Simulation summary

compound, space group, case, method, remark, result
ZrFe2Zn20, Fd-3m, "(100) surface, ending in 4 Zn over Zn", r²SCAN, -, E_vac − E_F 4.35 eV
Ag3VSe2S2, Cmm2, "(110) surface, ending in half a plane of Ag over Se", r²SCAN+rVV10, -, computed energy gap at the surface 0.54 eV
C9H6CrO3, P21/m, Cr vacancy, r²SCAN+rVV10 with HSE06 band edges, -, "E_ZPL (electron capture, initial charge 0) 2.62 eV; lattice reorganization energy λ (e⁻ capture, initial q = 0) 1.51 eV; average phonon energy for electron capture in charge state 0 86 meV; classical ΔE_b for nonradiative electron capture at charge 0 0.20 eV; PL band maximum ħω_max for radiative capture of a CBM electron in charge state 0 1.11 eV; emission FWHM at 300 K for electron capture in charge state 0 0.88 eV"
CaZn(CO3)2, R-3, Zn vacancy, r²SCAN with HSE06 band edges, further charges may be stable, ε(2-/-) − E_v 2.13 eV; E_c − ε(2-/-) 4.05 eV
vanadium dioxide(B), -, "(001) facet, outermost layer O, subsurface V", r²SCAN, -, Δz of surface O (positive away from the slab center) 0.06 Å
double perovskite strontium nickel tungstate, #87, "(101) facet, outermost layer a half layer of Ni, subsurface O, from the bulk band edges", r²SCAN+U, -, EA 1.51 eV
NaAu(CN3S2)2·3H2O, #2, "(010) facet, outermost layer N, subsurface N and NH, from the bulk band edges", HSE, -, EA 3.71 eV
Bi2MgO6, P42/mnm, "(100) surface, ending in 3 O over Bi2Mg, from the bulk band edges", r²SCAN, -, ionization energy 8.07 eV
diamond cubic Si, Fd-3m, "Ni on Si's site, in the growth that favours it most", r²SCAN with HSE06 band edges, further charges may be stable, defect formation energy at the valence band maximum (q = 0) 2.65 eV; defect formation energy at the valence band maximum (q = -1) 3.46 eV; defect formation energy at the valence band maximum (q = -2) 4.74 eV; defect formation energy at the valence band maximum (q = -3) 6.47 eV
orthorhombic platinum silicide, #62, Ba at infinite dilution, r²SCAN, it replaces Si, ΔH_sol at saturation 5.23 eV; volume difference relative to the pure host 23.1 Å³ per solute atom
Ba2YTaO6 (barium yttrium tantalate), #225, "barium monovacancy, in the growth that favours it most", r²SCAN with HSE06 band edges, "further charges may be stable; The perfect crystal gains by a distortion that a defect or a carrier set off in another calculation, so it is probably unstable at 0 K, and these numbers are for the undistorted form", defect formation enthalpy with the Fermi energy at midgap 0.04 eV
intermetallic CaPtAl, #62, "Al–Ca exchange defect, charge: 0", r²SCAN, -, E_f (close antisite pair) 1.58 eV
SrCa8As6, R-3, "Li on Ca's site, site 18f at 0.0 0.34 0.78", HSE, -, ε(-/0) − E_v 0.04 eV; E_c − ε(-/0) 2.01 eV
hafnium palladium antimonide Hf2PdSb3, #115, "(100) facet, outermost layer a half layer of HfSb2, subsurface HfPdSb", r²SCAN, -, Δz of surface Hf (positive away from the slab center) -0.39 Å
gallium aluminum phosphide GaAl2P3, #9, "phosphorus antisite on the aluminum site, site 4a at 0.5 0.08 0.5, in the growth that favours it most", r²SCAN with HSE06 band edges, -, defect formation enthalpy with the Fermi energy at midgap 1.65 eV
As2Se3, P21/c, -, r²SCAN+rVV10, -, area-normalized exfoliation energy 19.9 meV Å⁻²; energy cost per atom of exfoliating a layer 104 meV per atom; depth of the monolayer valence band maximum below the vacuum level 5.68 eV; electron affinity E_EA of the free-standing monolayer 3.64 eV
ZnTe (zinc telluride), #216, tantalum interstitial, DD-RSH-CAM, -, emission linewidth at 300 K for hole capture by the +1 charge state 0.28 eV
thallium platinum selenide TlPt2Se3, #164, hydrogen interstitial, DD-RSH-CAM, -, ε(0/+) − E_v 0.91 eV; E_c − ε(0/+) 0.01 eV
YSc6Zr, P-6m2, "(10-10) surface, ending in 2 Sc over YSc and, on the other side, ending in 2 Sc over ScZr", r²SCAN, -, average surface energy 1.29 J/m²; tensile surface stress averaged over both faces and all in-plane directions 0.3 N/m
HfSiO4 (hafnium orthosilicate), #141, complex of a phosphorus-for-silicon substitution and a phosphorus-for-silicon substitution, PBE0, -, ε(0/2+) − E_v 5.86 eV; ε(2-/0) − E_v 6.43 eV
BN, F-43m, C on B's site next to S on N's site, HSE, C_B–S_N(0) can rearrange into a lower defect; C_B–S_N can rearrange into a lower defect, ε(0/+) − E_v 4.19 eV; E_c − ε(0/+) 1.60 eV
intermetallic La2NiGa12, #125, "(100) facet, outermost layer 2 Ga, subsurface 4 Ga and, on the other side, outermost layer La2NiGa4, subsurface 2 Ga", r²SCAN, -, average surface energy 1.01 J/m²; tensile surface stress averaged over both faces and all in-plane directions 0.0 N/m
gallium bismuth arsenide Ga4BiAs3, #215, "(100) facet, outermost layer a half layer of BiAs, subsurface 2 Ga", r²SCAN+rVV10, -, tensile surface stress τ averaged over in-plane directions 1.5 N/m
ZnBeGe2N4, I-4, "N vacancy, in equilibrium with the phases into which the crystal would decompose", r²SCAN with HSE06 band edges, -, defect formation enthalpy with the Fermi energy at midgap 1.63 eV
CaRuO4, Pbcn, "(111) surface, ending in half a plane of O over O, half a plane of O and 2 O, from the bulk band edges", HSE, -, EA 5.18 eV
Ag2BeSiS4, #82, "silver monovacancy, site 2c at 0 0.5 0.25", HSE, -, ε(-/0) − E_v 0.19 eV; E_c − ε(-/0) 3.19 eV
AlBS3, #36, -, HSE, -, computed E_g (monolayer) 3.26 eV
titanium vanadium nitride Ti3VN4, #65, -, r²SCAN, -, mean atomic volume 9.4 Å^3/atom
mercury cadmium sulfide HgCdS2, #31, sulfur self-interstitial, HSE, -, ε(2+/3+) − E_v 0.22 eV; E_c − ε(2+/3+) 1.02 eV; ε(+/2+) − E_v 0.27 eV; E_c − ε(+/2+) 0.97 eV; ε(0/+) − E_v 0.58 eV; E_c − ε(0/+) 0.66 eV
HfZrO4 (HZO), #7, "complex of a lanthanum-for-hafnium substitution and a scandium-for-hafnium substitution, an ordered alloy", HSE, the host may rearrange around La_Hf–Sc_Hf(+1); the host may rearrange around La_Hf–Sc_Hf(0), ε(0/+) − E_v 0.52 eV; E_c − ε(0/+) 5.06 eV
NiFeO(PO4), Pnma, "(010) surface, ending in half a plane of Ni over O", r²SCAN+U, -, Δz of surface Ni (positive away from the slab center) -0.44 Å
barium lanthanum oxide BaLaO, #129, "(100) facet, outermost layer a half layer of BaLaO, subsurface BaLaO", r²SCAN+rVV10, -, Δz of surface La (positive away from the slab center) -0.18 Å; Δz of surface O (positive away from the slab center) -0.22 Å; Δz of surface Ba (positive away from the slab center) -0.12 Å